Simulation summary

structurally rearranged OH-functionalized amorphous InGaZnO₄ that has adsorbed 6.9 HF molecules per square nanometer, 1.16 nm^2 surface supercell | r²SCAN+rVV10 (remark: a rebuilt layer, which a real surface needn't reach; from a provisional projection; one patch of a glass that a learned potential made) | mean ICOHP of the intact back bonds to Ga, In, Zn before the modification (surface O bonded to 1 H of the added atoms): -4.24 eV | mean ICOHP of the intact back bonds to Ga, In, Zn after the modification (surface O bonded to 1 H of the added atoms): -3.40 eV